First-principles data

Calculations on Cr$_{4}$Ga (No. 87) with DFT (PBEsol) yield a single-crystal elastic constant C33 of 412.1 GPa, a single-crystal elastic constant C44 of 135.2 GPa, a Poisson's ratio (Voigt–Reuss–Hill average) of 0.281, a polycrystalline longitudinal sound velocity of 7.186 km s⁻¹, a polycrystalline shear wave velocity of 3.962 km s⁻¹ and a Debye temperature from elastic constants of 580.3 K.
With DFT (PBEsol), we obtain for Cd$_{2}$SnSiAs$_{4}$ (No. 121) a single-crystal elastic constant C33 of 88.72 GPa, a single-crystal elastic constant C44 of 33.61 GPa, a Poisson's ratio (Voigt–Reuss–Hill average) of 0.319, a polycrystalline longitudinal sound velocity of 4.138 km s⁻¹, a polycrystalline shear wave velocity of 2.135 km s⁻¹ and a Debye temperature from elastic constants of 241.0 K.